First-principles data

Crystal & Case & Theory & Remark & Intrinsic activation energy of the surface step, from the adsorbed reactant [eV] \\
\hline
the reaction TiCpCl3* → Ti(cyclo[CCHCHCHCH])Cl3* + H* on Si-terminated C54-TiSi2(111) precovered with 8.8 Cl per nm² & 1.36 nm² cell & rev-vdW-DF2 & this method missed its lab check on clean surfaces' barriers; the surface itself rearranges; the layer rearranges into a lower form than its reference; the barrier may be too high, as the path starts above the reactants' lowest state; counts from the reactant's rearranged layer; the top may be too high, as its layer is in a higher form than the reactant's; the search may have missed a lower arrangement of the layer; may include a further rebuilding of the surface & 2.50 \\